compound & space group & theory & remark & electron effective mass [m_e] \\
\hline
rosiaite-type calcium metaantimonate & - & rev-vdW-DF2 & - & 0.39 \\
K3TaSe3S & Cm & PBEsol & doubtful & 2.27 \\
rhombohedral KO3At & R3c & PBEsol & - & 0.27 \\
tetragonal Rb2CaMgAs2 & P-4m2 & PBEsol & - & 0.15 \\